Q: What does rev-vdW-DF2 give for CH₃CHCH₂ on Al/Cu-terminated θ-CuAl₂(101)?
A: The adsorption-induced change in zero-point energy is 0 eV, the Bader net charge Q_ads is -1.28 e, the adsorption-induced work function change at a coverage of one adsorbate per 1.41 nm² is -0.08 eV and the highest-frequency harmonic mode of the adsorbate is 2965 cm-1.

Task: estimate the rev-vdW-DF2 result for Al(EtCp)(CH3)2 adsorbed on Al-terminated Ni2Al3(10-11) (remark: an adsorbate's ring lies on the surface, and has nearly left its metal).
Answer: adsorption-induced change in zero-point energy -0.05 eV, Bader net charge Q_ads -1.81 e, adsorption-induced work function change at a coverage of one adsorbate per 1.93 nm² -0.12 eV and highest-frequency harmonic mode of the adsorbate 3076 cm-1

Task: estimate the rev-vdW-DF2 result for RuCl₂(CO)₃ on the mixed aluminum/ruthenium-terminated RuAl (110) surface.
Answer: adsorption-induced change in zero-point energy -0.06 eV, Bader net charge Q_ads -2.16 e, adsorption-induced work function change at a coverage of one adsorbate per 1.01 nm² 0.42 eV and highest-frequency harmonic mode of the adsorbate 2014 cm-1

Task: estimate the rev-vdW-DF2 result for cyclo[CH(SiH₃)CHCHCHCH] species on mixed Ni/Si-terminated NiSi(010) (indexed in the b < a < c cell).
Answer: adsorption-induced change in zero-point energy 0 eV, Bader net charge Q_ads -1.24 e, adsorption-induced work function change at a coverage of one adsorbate per 1.16 nm² -0.69 eV and highest-frequency harmonic mode of the adsorbate 3106 cm-1